Computed values

r2SCAN shifted to the HSE06 gap predicts that CaCN2 in Pnma has a refractive index in the long-wavelength limit of 1.85, an optical dielectric constant of 3.41, a n at 589 nm of 1.88, a birefringence Δn at long wavelengths of 0.434, an optical birefringence at 589 nm of 0.470 and an Abbe coefficient of 34.